First-principles data

Formula	Space group	Theory	Average volume per atom [Å³ per atom]
wurtzite Si0.5Ge0.5	P6_3mc	GGA-PBE	22.1